r²SCAN+DMFT at 600 K with a fixed double counting, paramagnetic, from the conductivity under 0.5 eV predicts that MnCoAl₂ [I4/mmm] (double counting: fixed, bands: r2scan, kelvin: 600, wavelength: 5000) has a DMFT plasma frequency from the optical conductivity below 0.5 eV of 3.93 eV.